Simulation summary

BaRbSb (space group P4/nmm)
functional: PBEsol
bulk modulus B0: 16 GPa

Rh2MgSi (space group P4/mmm)
functional: PBEsol
bulk modulus B0: 159 GPa